First-principles data

With r2SCAN, we obtain for YCoSn [C2/m, No. 12] (remark: With all its spins parallel, the crystal lies 5.8 meV per spin above this order in r2SCAN, which is far less than in the model. So its spins don't follow the model, and none of these values can be relied on) a mean Co spin magnetic moment including the spin polarization it induces of 0.41 μB.
Calculations on GdSI [Pmmn, No. 59] with r2SCAN+rVV10 yield a mean Gd spin magnetic moment including the spin polarization it induces of 7 μB.
With r2SCAN, we obtain for Bi4CoFe3O12 [P1, No. 1] a mean Co spin magnetic moment including the spin polarization it induces of 3.65 μB.
With r2SCAN, we obtain for HgIr2O6 [C2/m, No. 12] a mean Ir spin magnetic moment including the spin polarization it induces of 1.51 μB.
With r2SCAN+U, we obtain for FePO4·H2O [C2/c, No. 15] a mean Fe spin magnetic moment including the spin polarization it induces of 5 μB.
With r2SCAN+U, we obtain for NiTe6O13 [R-3, No. 148] a mean Ni spin magnetic moment including the spin polarization it induces of 2 μB.
Calculations on Ba2TiO3F [P4/nmm] with r2SCAN+U yield a mean Ti spin magnetic moment including the spin polarization it induces of 1 μB.
With r2SCAN, we obtain for SrRh [Pnma, No. 62] a mean Rh spin magnetic moment including the spin polarization it induces of 0.22 μB.
With r2SCAN+U+rVV10, we obtain for Rb2MnCl5 [I4mm, No. 107] a mean Mn spin magnetic moment including the spin polarization it induces of 4 μB.
Calculations on AgB2S4O16 [P-1, No. 2] with r2SCAN yield a mean Ag spin magnetic moment including the spin polarization it induces of 1 μB.
Calculations on VRh4Zn2Ge [P4/mmm, No. 123] with r2SCAN yield a mean V spin magnetic moment including the spin polarization it induces of 1.36 μB.
Calculations on CrRuO4 [Cmmm, No. 65] with r2SCAN yield a mean Cr spin magnetic moment including the spin polarization it induces of 2.24 μB and a mean Ru spin magnetic moment including the spin polarization it induces of 2.09 μB.
Calculations on RhPt6Au [C2/m] with r2SCAN yield a mean Rh spin magnetic moment including the spin polarization it induces of 1.12 μB.
Calculations on KV3Sb5 [P6/mmm] with r2SCAN yield a mean V spin magnetic moment including the spin polarization it induces of 0.80 μB.
Calculations on Li2VBr4 [Cmmm, No. 65] with r2SCAN+U yield a mean V spin magnetic moment including the spin polarization it induces of 3 μB.
With r2SCAN+U, we obtain for Eu3Rh4Al12 [P6_3/mmc, No. 194] a mean Eu spin magnetic moment including the spin polarization it induces of 7.3 μB.